An O atom (bonded to 2 In and 2 Zn; 3.60 Å from the defect) at an O vacancy (charge 0; the missing O was bonded to 1 In, 1 Ga and 2 Zn; nearest metals Ga at 1.3 Å, Zn at 1.8 Å, Zn at 1.9 Å, In at 2.4 Å and In at 3.3 Å) in amorphous In-Ga-Zn oxide (In:Ga:Zn = 2:3:1) was studied in LAK on r2SCAN geometries (remark: such values missed their lab check; a learned potential made the glass), where its ¹⁷O NMR quadrupolar coupling parameter C_Q equals -2.15 MHz.

Sc on Si's site in 3C-SiC (F-43m) (3C polytype, charge 0, spin 1/2, about C3v symmetry, nucleus: C with 3 Si at 1.87 Å and 1 Sc at 2.17 Å, with the most spin) was studied in r2SCAN on HSE06 geometries (remark: in a test radical the isotropic part was over 25% off the all-electron value), where its carbon-13 contact hyperfine coupling equals 93.4 MHz and its dipolar ¹³C hyperfine coupling constant T (A∥ = a_iso + 2T) equals 52.8 MHz.

An O atom (of a hydroxyl; neighbours Ga at 2.02 Å (which has 5 O), In at 2.17 Å (6 O), In at 2.21 Å (6 O); H at 0.994 Å; 0.99 Å from the defect) at interstitial H (charge +1; as a hydroxyl; nearest metals Ga at 2.4 Å, Ga at 2.6 Å, Ga at 2.6 Å, In at 2.6 Å and In at 2.9 Å) in amorphous In-Ga-Zn oxide (In:Ga:Zn = 3:2:1) was studied in LAK ΔSCF on r2SCAN geometries (remark: a learned potential made the glass; without the cell's charged background, about 0.2 eV higher per unit of positive charge), where its O 1s BE shift vs. mean O BE of the defect-free film equals 1.99 eV.

Within LAK on r2SCAN geometries, a Zn atom (bonded to 4 O; 3.42 Å from the defect) at an O vacancy holding one H (charge +1; as H on metal; the missing O was bonded to 1 Ga and 2 Zn; nearest metals Ga at 1.9 Å, Zn at 1.9 Å, Zn at 2.5 Å, Ga at 3.3 Å and Zn at 3.4 Å) in amorphous mixed oxide of indium, gallium and zinc in the atomic proportions 1:1:2 (remark: such values missed their lab check; a learned potential made the glass; the sign means little, as η is near 1) is found to have a ⁶⁷Zn NQCC (C_Q) of -11.4 MHz.

Within r2SCAN ΔSCF on r2SCAN+rVV10 geometries, an N atom (in C4H12N2Zr; bonded to 2 C and Zr) of the adsorbed product of the step O-H* + O-Zr(NMe2)3* → (O)2Zr(NMe2)2* + HNMe2 (earlier: Zr(NMe2)4 binds at O-H and loses NMe2 as HNMe2) on amorphous InGaZnO4 with a surface OH density of 6.9 nm⁻² (coverage 0.86 per nm²) (remark: its lab check passed, but had no case like this; one small patch, and a learned potential made the glass; the surface is metastable, as it has a lower form; the product may have lower forms) is found to have a N 1s BE (vs. E_vac of the adsorbate-free surface, one-point calibration to experiment) of 402.22 eV.

Within ωB97X-D3(BJ), gaseous RhH(C2H4)2(acac)Br (acac: acetylacetonate) is found to have a permanent dipole moment of 5.96 D.

the aqueous-phase scission of the Si-C linkage by HF2⁻ in the Si(OH)3-CH3 cluster representing an organosilicate low-κ dielectric (4 further explicit waters, etchant at 1 mol/L, an alternative to the lowest path found, direct path with no adduct) was studied in LC-ωPBE-D3(BJ)/SMD//B3LYP-D4 (remark: this method missed its lab check), where its activation free energy at 25 °C (largest rise from the reactants or any earlier minimum) equals 164.0 kJ/mol.

Within r2SCAN+rVV10, a gain peak (mostly the O-H stretch of hydrogen-bonded OH bonded to two Al; the higher in wavenumber of 2 such) in the infrared difference spectrum (after less before, reacting groups only, field normal to the surface, 20 cm-1 line width) of the step O-H* + SiCl4 → O-SiCl3* + HCl on hydroxylated α-Al2O3(0001) with a bridging OH density of 15.3 nm⁻² (1.4 nm² cell) (remark: such values missed their lab check in r2SCAN+rVV10; the product may have lower forms) is found to have a harmonic vibrational frequency of 3825 cm^-1.

Within r2SCAN-D4/SMD//B3LYP-D4, aqueous-phase scission of the germanium–oxygen bond in GeF3-OGe(OH)3 (a molecular model for GeO2) by the HF2⁻ ion (3 further explicit waters, etchant at 1 mol/L, associative path) (remark: this method missed its lab check; the change with temperature is unreliable) is found to have a log10 k (Eyring, per bond, k in s⁻¹, 80 °C, 1 M etchant) of 5.2.

Within ωB97M-V/SMD//B3LYP-D4, the intermediate in the aqueous cleavage of the Ga-O bond of GaCl2(H2O)-OGa(OH)2(H2O) (a cluster model of Ga2O3) by H2O2 (keeping its O-O bond) (3 further explicit waters, etchant at 1 mol/L, a path on which the metal first binds the new group; at this point: with the bond whole and a new group other than water on the metal) is found to have a Wiberg bond order between the central Ga and the leaving O of 0.51, an IAO net charge q(Ga) of the central atom of 1.06 e and an IAO charge q(O) of the leaving atom of -0.83 e.

the gas-phase reaction Al(CH3CH(CH2)CH3)2(Me-amd) → Al(CH3CH(CH2)CH3)(Me-amd)(CH3) + CH3CHCH2 (Me-amd: N,N'-dimethylacetamidinate) was studied in PBE0-D3(BJ) (remark: the same calculation in ωB97M-V missed its lab check on main-group barriers), where its one-step entropy of activation (298 K, 1 bar) equals -2 J/(mol K).

Within DD-PBE0 on HSE06 geometries, the B–vacancy complex (BMg–VO) in magnesium oxide (MgO) (Fm-3m) (charge 0, spin 1/2, about Cs symmetry, nucleus: Mg with 5 O at 2.04 to 2.11 Å, 3.9 Å from the atom with the most spin) is found to have a CQ(²⁵Mg) of 2.34 MHz and a site spin magnetisation (Voronoi-cell integration) of 0.113 electrons.